Calculated properties

Q: What does PBE+U give for Fe<sub>3</sub>CrO<sub>6</sub> (space group #146)?
A: The largest spin moment on one atom is 4.179 μB.